Crystal  Symmetry  Case  Method  Theoretical VBM–CBM gap [eV]
BeGaAlTe4  I-4, No. 82  -0.8% (001) biaxial strain  GLLB-SC  1.64
BeCu2GeSe3S  Cm  -  PBEsol  0.00